DFT (PBEsol) run on Ta2NiTe5, free-standing 2D crystal finished: mean distance to the closest neighbouring atom = 2.633 angstrom, vertical height h between the lowest and highest atoms = 4.641 angstrom, a = 3.571 angstrom, lattice parameter b = 16.46 angstrom, average first-shell bond length around the Te site = 2.713 angstrom
DFT-LDA run on ordered InP0.2As0.8 in I-4, no. 82, -1% strain applied along the [100] axis finished: V/N = 26.7 Å³/atom
DFT (PBE) run on WTi3Si4 in Pm, no. 6, P = 7.5 GPa finished: longest Ti–neighbour distance in the first coordination sphere = 2.703 angstrom, volume change = -4.079 %
DFT (PBE) run on CuPt-ordered Ga0.5Al0.5As finished: V/N = 23.6 Å³/atom
DFT-LDA run on Sr2CrHfO6 in Fm-3m finished: net spin moment = 0.20 μB/atom
DFT (PBE) run on Sr2Hg4CdAl in R-3m, no. 166 finished: D(E) averaged from about 0.2 eV below to about 0.2 eV above EF = 0.438 states/eV per atom, modulus of rigidity (Hill average) = 4.41 GPa, VRH-averaged elastic modulus E = 12.68 GPa, elastic stiffness constant C11 = 39.41 GPa, elastic stiffness constant C12 = 30.84 GPa, elastic stiffness constant C13 = 30.70 GPa
r2SCAN meta-GGA run on LuNi2B2C (lutetium nickel borocarbide) in I4/mmm, no. 139, (110) in-plane biaxial strain of -1% finished: V/N = 10.3 Å³/atom
DFT (PBEsol) run on ordered Cd0.25Hg0.75Se0.25Te0.75 in Pmm2, no. 25 finished: V/N = 33.0 Å³/atom